According to r2SCAN on r2SCAN+rVV10 geometries, a surface Al atom (bonded to 6 Ni and 2 Al, and to N of the adsorbate; 0.2 Å above the adsorbate-free surface's top heavy atom; one of 2 alike) beside intact adsorbed SiH(NMe2)3 on bare (110) face of NiAl (coverage 1.08 × 10¹⁴ cm⁻²) (remark: at best metastable, as a reacted form is lower) has an Al Bader charge (ground state) of 1.64 e and a final-state partial charge on Al from Bader analysis, including the charge of the core hole of 0.17 e.
At the PBEsol on HSE06 geometries level, an O vacancy (charge +2; 5.2 Å into the amorphous Al2O3 from the interface; nearest its centre are O at 1.5 Å, Al at 1.9 Å and Al at 2.1 Å) in a stack of non-crystalline ZrO2 layer over a non-crystalline Al2O3 underlayer (remark: atoms' shifts narrowly missed their lab check; one small model of the interface; includes a wider rearrangement of the stack) shows a defect-induced initial-state O 1s core-level shift for one atom 3.4 Å from the defect center of 1.39 eV, a defect-induced initial-state Al 2p core-level shift for one atom 3.4 Å from the defect center of 0.55 eV, a defect-induced initial-state Al 2p core-level shift for one atom 3.5 Å from the defect center of 1.19 eV, a defect-induced initial-state O 1s core-level shift for one atom 3.5 Å from the defect center of 1.25 eV and a defect-induced initial-state Al 2p core-level shift for one atom 3.6 Å from the defect center of 0.60 eV.
At the PBE0-D3(BJ)//ωB97X-D3(BJ) level, the gas-phase dissociative ionization e⁻ + RhCp(NH3) → RhCp + NH3⁺ + 2 e⁻ (remark: not checked against measurements) shows a thermochemical threshold Eth(0 K) of 11.07 eV.
At the PBE0-D3(BJ)//ωB97X-D3(BJ) level, gaseous Cu(acac)(CNMe) (name: (acetylacetonato)(methyl isocyanide)copper) (remark: not checked against measurements; the double hybrid and the other functionals disagree) shows a vertical ionisation energy (VIE) of 7.15 eV and an adiabatic IP of 6.75 eV.
According to GGA-PBEsol, Ag at the Cu(111)/B1-TaN(111) CSL interface (Ta termination) (Γ = 1/0.72 atoms/nm², 13:9 interface supercell, twisted by 13.9°, TaN lattice strained -2.3% and -2.3%) (remark: the same calculation in r2SCAN missed its lab check; an idealized interface, with no sites tried inside the TaN; the partner has distorted; the conductor would break within itself first) has a ΔW_sep per solute atom (Rice-Wang), solute on the TaN fracture surface, negative for embrittlement of -0.69 eV.
According to r²SCAN, an In atom (bonded to 4 O; to 5 O without the defect; 2.51 Å from the defect) at an O vacancy holding one H (charge -1; as H on metal; the missing O was bonded to 4 In; nearest metals In at 1.9 Å, In at 2.0 Å, In at 2.5 Å, In at 2.7 Å and Ga at 3.6 Å) in amorphous InGaZnO4 with a low mass density of 5.53 g cm⁻³ (remark: such values missed their lab check, which had only other elements; a learned potential made the glass; metals trap two of the electrons, and in HSE06 such forms are almost never as stable as charge +1; includes a lasting rearrangement of the glass) has a ¹¹⁵In quadrupolar coupling constant C_Q of 274 MHz and an EFG tensor asymmetry of 0.31.
According to r2SCAN+rVV10, the reaction SiCl2(g) + Cl* → SiCl3* (insertion in a surface bond) at a surface Si atom on Si(001)-(2×1):Cl at an in-plane strain of −1.5% (in-plane supercell area 2.29 nm²) has a ZPE correction to the activation barrier, relative to the adsorbed state of 0.00 eV, a zero-point vibrational contribution to the energy of the activated complex, relative to the separated reactants of 0.02 eV, a ZPE correction to the adsorption energy of the unreacted adsorbed state of 0.01 eV and a change in the product's energy relative to the separated reactants on including ZPE of 0.07 eV.
At the r2SCAN+rVV10 on r2SCAN geometries level, Na_i in amorphous MgSiO3 (in charge state +1, EF = (E_VBM + E_CBM)/2, averaged over the most favourable site per cell) (remark: not checked against measurements; a learned potential made the glass; the glass settled further in some cells) shows an E_sol (ref. bulk Na) of -2.46 eV and a solution energy relative to an isolated Na atom of -3.59 eV.
At the LAK on r2SCAN geometries level, a Zn atom (bonded to 4 O; 3.88 Å from the defect) at an O vacancy holding one H (charge +1; as H on metal; the missing O was bonded to 1 In, 1 Ga and 2 Zn; nearest metals Ga at 1.8 Å, Zn at 2.0 Å, Zn at 2.4 Å, In at 2.6 Å and Zn at 3.5 Å) in a-InGaZnO (In:Ga:Zn = 2:1:3) (remark: such values missed their lab check; a learned potential made the glass) shows a ⁶⁷Zn quadrupolar coupling constant C_Q of 30.2 MHz.
At the LAK on r2SCAN geometries level, an O atom (bonded to 1 In and 2 Zn; 2.52 Å from the defect) at interstitial H (charge -1; as H on metal; nearest metals Ga at 1.5 Å, Zn at 2.5 Å, In at 2.5 Å, Ga at 3.0 Å and Zn at 3.4 Å) in a-InGaZnO (In:Ga:Zn = 1:3:2) (remark: such values missed their lab check; a learned potential made the glass; usually not the lowest form at this charge) shows a ¹⁷O C_Q of 4.84 MHz.
At the ωB97M(2)//PBE0-D3(BJ) level, the gas-phase reaction ZrCl3(NEtMe) → ZrHCl3 + MeN=CHMe (remark: not checked against measurements; the saddle lies below the separated products) shows an enthalpy of activation at 298 K (one step) of 171.8 kJ mol⁻¹.
According to HSE06 + transition-state theory with a kT/h prefactor, a N3≡Ga• dangling bond near the SiO2/GaN polar-face interfaces (0.7 Å into the GaN from interface 1, the Ga face, (0001), of GaN against SiO2, total charge 0, reaction: Ga• + H2 → Ga-H + H) (remark: one path at one site in one model; the released atom ends up bonded, not free; more than one step, with one saddle converged; not checked against measurements) has a base-10 logarithm of the reverse rate constant (s⁻¹) including zero-point energy at 125 °C of 7.4 and a base-10 logarithm of the reverse rate constant (s⁻¹) including zero-point energy at 400 °C of 9.9.
At the ωB97M-V//ωB97X-D3(BJ) level, the gas-phase dissociation Al(CF3) → Al + CF3 (remark: not checked against measurements) shows a BDE at 0 K of 3.21 eV.
At the B3LYP-D4/C-PCM level, the second transition state in the aqueous cleavage of the Ge-O bond of Ge(GeH3)3-OH (a cluster model of germanium) by HF2⁻ (3 further explicit waters, etchant at 1 mol/L, associative path; at this point: H transfer) shows a germanium–oxygen separation along the bond to the leaving group of 2.220 Å and an abs(ν_imag) of 49 1/cm.
According to ωB97M-V//ωB97X-D3(BJ), the gas-phase dissociative electron attachment e⁻ + NbO(OH)2 → NbO(OH)⁻ + OH (remark: not checked against measurements; a ground state's spin is unsure) has a thermochemical threshold Eth(0 K) of 4.27 eV.
According to r²SCAN, an O atom (neighbours Ga at 1.81 Å (which has 4 O), Ga at 1.85 Å (3 O), Ga at 1.92 Å (5 O); 3.21 Å from the defect) at an O vacancy (charge +1; the missing O was bonded to 2 Ga and 2 Zn; nearest metals Ga at 1.7 Å, Zn at 2.0 Å, Ga at 2.5 Å, Zn at 2.7 Å and Zn at 2.9 Å) in amorphous gallium zinc oxide with an atomic Ga:Zn ratio of 1:1 (remark: not checked against measurements; a learned potential made the glass; this form is never the stable one in HSE06) has a ¹⁷O a_iso of -26.9 MHz, a principal ¹⁷O hyperfine coupling constant of smallest magnitude of -17.6 MHz, a ¹⁷O hyperfine coupling Ayy (intermediate-magnitude principal value) of -17.9 MHz and a principal ¹⁷O hyperfine coupling constant of largest magnitude of -45.3 MHz.
At the scalar-relativistic ωB97M-V level, an isolated system of one neutral sulfur atom and one neutral cadmium atom (lowest state found, E(AB) − E(A) − E(B)) (remark: not checked against measurements) shows a two-body interaction energy at 2 Å separation of -0.537 eV and a two-body interaction energy at 2.2 Å separation of -1.106 eV.
At the r2SCAN+rVV10 level, the band of the bend of CH bonded to two C and Hf (mixed with the rock of CH3 bonded to N; the 2nd highest in wavenumber of 5 such; 2 modes per cell) at the reacting site before the step O-Hf(C5H5)(NMe2)2* → O-HfH(C5H5)(NMe2)* + MeN=CH2 (earlier: HfCp(NMe2)3 binds at O-H and loses NMe2 as HNMe2) on Q³ α-cristobalite SiO2(101) surface (4.9 SiOH nm⁻²) (1.6 nm² per periodic cell) (remark: such values missed their lab check in r2SCAN+rVV10) shows a minimum harmonic wavenumber among the band's modes of 1084 1/cm and a highest harmonic frequency in the band of 1093 1/cm.
At the RPBE on rescaled rev-vdW-DF2 geometries level, As substituting for one Mo atom at a depth of 1.5 Å in Si-terminated Mo3Si(110) (As moves off-site on relaxation) (remark: the same calculation in rev-vdW-DF2 missed its lab check on pure metals) shows a ΔE for host + AsH3(g) → host with As in place of one Mo + 3/2 H2(g) + Mo(s) of 0.25 eV and an energy change on moving the impurity to this site from an equivalent site 4.1 Å below the surface of -1.17 eV.
At the r²SCAN level, SiC (space group F-43m) (in tension along [111], other stresses relaxed) shows a [1-10] lateral strain at a longitudinal tensile strain of 15% of -0.5 % and a [1-10] lateral strain at a longitudinal tensile strain of 17.5% of -0.4 %.
At the rev-vdW-DF2//r2SCAN+rVV10 level, GeH4(ads) on bare α-phase Al2O3(0001) (non-dissociative adsorption, θ = 0.73 nm⁻²) (remark: not checked against measurements) shows an adsorption energy E_ads (negative = exothermic) of -0.47 eV.
According to r2SCAN+rVV10, the band of the rock of CH3 bonded to C (mixed with the C-C stretch of CH3 bonded to C; the lower in wavenumber of 2 such; one mode per cell) at the reacting site after the step OH* + EtSH → SEt* + H2O on hydroxylated monoclinic HfO2(-111), with 2.3 terminal OH and 2.3 bridging OH per nm² (1.3 nm² cell) (remark: such values missed their lab check in r2SCAN+rVV10; the product may have lower forms) has a harmonic frequency of 986 1/cm and a vibrational wavenumber in the harmonic approximation with hydrogen exchanged for deuterium of 770 1/cm.
At the transition-state theory on ωB97M-V level, the gas-phase reaction Mo(NtBu)2(Me-amd)2 + NH3 → Mo(NtBu)2(NH2)(Me-amd) + HMe-amd (Me-amd: N,N'-dimethylacetamidinato) (remark: not checked against measurements; the saddle lies below the separated products; the barrier from the reactants' complex may be much higher) shows a log10 of the effective first-order rate constant in s⁻¹ for 100 Pa of coreactant at 200 °C of -2.3, a log10 of the effective first-order rate constant in s⁻¹ for 100 Pa of coreactant at 300 °C of -1.7 and a log10 of the effective first-order rate constant in s⁻¹ for 100 Pa of coreactant at 400 °C of -1.2.
At the rev-vdW-DF2 on r2SCAN+rVV10 geometries level, one Ar atom in organosilicate glass (SiCOH) with one methyl group to each Si (modelled as Si22C22O33H66) (remark: not checked against measurements; the glass is a bond-switching model; in some cells the top is approximate, as no saddle converged, or the gas only turns or shifts at the saddle, or one of the path's saddles is unconfirmed, so the barrier may be too low) shows a median Ea for permeation (highest transition state on the easiest route through the glass vs. the free gas, n = 5 cells) of 0.34 eV and a migration barrier from the lowest-energy site to the highest saddle point on the most favorable path through the glass, median across 5 simulation cells of 0.52 eV.